## WMoSi4 (Fddd), vanadium substituting for Mo, 1 in every 4 substituted
GGA-PBEsol results
lattice constant a: 6.377 Å
lattice constant b: 6.375 Å
unit-cell parameter c: 15.64 Å
average bond length at the dopant site (10 nearest neighbors): 2.573 Å
relative change in volume per atom: -0.701 %